When Ca2La4Mn2ON (I4/mmm) is calculated with PBEsol, the magnetic moment is 0.67 μB/atom.
We ran HISS on MgCu2SiSeTe3 (Cm) (+2.25% (001) biaxial strain, out-of-plane dimension fixed) and found that its calculated smallest direct gap is 1.974 eV, its strain energy is 9.614 meV atom⁻¹ and its average in-plane stress (tensile positive) is 2.468 GPa.
When CdZn2WAs4 (I-42m) (in the MgZn2WAs4 lattice) is calculated with MACE-MPA-0 (machine-learned potential) (remark: without LO-TO splitting), the highest-frequency Γ mode without LO–TO splitting is 248 cm-1.
When La2CoSn (R3m) is calculated with r²SCAN+rVV10 (remark: doubtful: the average over energy may be far from the value at the Fermi level itself, and can even change the other way), the DOS within ~0.2 eV of E_F is 0.869 states/eV per atom.
We ran AM05 on rutile GeO2 (P42/mnm) and found that its lowest q = 0 optical phonon frequency ν_opt (minus sign if imaginary) is 147.6 cm-1.
When Sn3C6Si (R3m) is calculated with r²SCAN, the mean atomic volume is 13.1 Å³ per atom.
We ran HSE06 on Sr2CuSi (R3m) (on the lattice of Sr2CuGa) and found that its calculated VBM–CBM gap is 0.00 eV.
When HfNiCuIn (F-43m) ((001) biaxial strain, ε = -1%) is calculated with HSE06, the DOS within ~0.2 eV of E_F is 0.291 states/eV per atom, the mean Fermi speed is 5.739 10⁵ m/s, the strain energy is 1.669 meV atom⁻¹ and the average in-plane stress (tensile positive) is -1.739 GPa.
When NiRhCu8 (P2/m) is calculated with r²SCAN, the length of lattice vector a is 4.383 Å, the lattice parameter b is 2.557 Å, the unit cell dimension c is 10.45 Å, the volumetric mass density is 9.581 g/cm³, the average nearest-neighbor distance ⟨d_NN⟩ is 2.516 Å and the lattice angle β of the conventional cell is 97.30 °.
We ran r²SCAN on 27R-SiC (R3m) ((0001) biaxial strain, ε = +0.8%) and found that its ε_⊥ (normal to the (0001) plane) is -0.140 %.
When MgNb2B6 (P6/mmm) is calculated with MS2, the DOS within ~0.2 eV of E_F is 0.173 states/eV per atom.
When Fr2AsCl5 (I4mm) is calculated with PET-MAD-S 1.6 (machine-learned potential), the lowest q = 0 optical phonon frequency ν_opt (minus sign if imaginary) is 48.27 cm-1.
When Cd2Zn3Te5 (R3m) is calculated with PET-OMAD-S (machine-learned potential), the mean atomic volume is 30.4 Å³ per atom.
When Hf2ZrTiS4Se4 (C2/m) is calculated with PET-OMat-S+D3(BJ) (machine-learned potential), the polycrystalline shear modulus in the Voigt-Reuss-Hill approximation is 28.37 GPa, the Young's modulus E in the Hill approximation is 68.84 GPa, the maximum phonon frequency at Γ (simulation cell) is 316.6 cm-1 and the Poisson's ratio (Hill) is 0.213.
When Sr2Al3Ga5S14 (P1) is calculated with HSE06, the mean Al–neighbor distance (4 nearest neighbors) is 2.254 Å.
When L12 TaCo3 ((001) biaxial strain, ε = -0.75%) is calculated with r²SCAN, the lowest q = 0 optical phonon frequency ν_opt (minus sign if imaginary) is 176.2 cm-1.
When MgMoSe4 (C2/c) ((010) biaxial strain, ε = +3%) is calculated with HSE06, the calculated VBM–CBM gap is 0.49 eV.
We ran PBEsol on MgLaCuGa2 (I-4m2) and found that its enthalpy of formation is -0.41 eV per atom.
When Ti3NbCN3 (R3m) is calculated with PBEsol, the length of lattice vector a is 3.019 Å, the unit cell dimension c is 29.66 Å, the volumetric mass density is 6.182 g/cm³ and the average nearest-neighbor distance ⟨d_NN⟩ is 2.118 Å.
When CaPtGe (P63/mmc) is calculated with r²SCAN, the calculated VBM–CBM gap is 0.00 eV.
We ran PBEsol on Mg3HfZr2Ir3In3 (Imm2) and found that its S-wave velocity of the polycrystalline material is 2.216 km s⁻¹ and its Debye temperature Θ_D from the average sound velocity is 284.9 K.
When CsKAgF5 (Pmmm) is calculated with LDA, the bulk modulus B_0 is 30 GPa.
We ran PET-OMat-S (machine-learned potential) on MoVS2Se2 (P-6m2) (remark: doubtful: it includes the strain energy of another functional's geometry) and found that its enthalpy of formation is -0.77 eV per atom.
When GaAlP2 (P-4m2) (under 1.5 GPa pressure) is calculated with r²SCAN, the length of lattice vector a is 3.844 Å, the unit cell dimension c is 5.427 Å, the volumetric mass density is 3.286 g/cm³, the average nearest-neighbor distance ⟨d_NN⟩ is 2.352 Å, the shortest Ga–X distance (X in the first shell) is 2.354 Å and the distance from Ga to its farthest first-shell neighbor is 2.354 Å.
We ran r²SCAN+D4 on BeCu2Cl4 (I-42m) (remark: doubtful: it includes the strain energy of another functional's geometry) and found that its enthalpy of formation is -1.05 eV per atom.
When ZnInAlO4 (Imma) is calculated with PBEsol, the Debye temperature Θ_D from the average sound velocity is 547.8 K.
We ran SG4 on InAl3P3Sb (Pmm2) and found that its effective mass of electrons is 0.29 m_e.
When CsBe4P2As (P4/mmm) is calculated with PBEsol, the C33 is 85.03 GPa, the C44 is 37.25 GPa, the Poisson's ratio (Hill) is 0.197, the longitudinal sound velocity v_l (polycrystalline) is 5.416 km s⁻¹, the S-wave velocity of the polycrystalline material is 3.327 km s⁻¹ and the Debye temperature Θ_D from the average sound velocity is 423.4 K.
When β-SrCN2 (R-3m) (+5.4% shear, axes [11-20] and [0001]) is calculated with MN12-SX, the calculated smallest direct gap is 4.476 eV.
When WIrCu (P4/nmm) (in the RuIrCu lattice) is calculated with HSE06, the DOS within ~0.2 eV of E_F is 0.515 states/eV per atom.
When Ba2RuZnO6 (Fm-3m) (-1% uniaxial strain along [111]) is calculated with v2-sregTM (remark: not the ground state), the magnetic moment is 0.20 μB/atom.
When Al5P4As (I-4) (under 1 GPa pressure) is calculated with PET-OMat-S (machine-learned potential), the directionally averaged lattice thermal conductivity κ_L at 300 K is 40.10 W/m·K, the κ_ph(300 K) perpendicular to the c axis is 40.51 W/m·K, the lattice thermal conductivity in the c direction at 300 K is 39.28 W/m·K and the isotropic average of the lattice thermal conductivity tensor at 300 K in the absence of isotopic disorder is 40.10 W/m·K.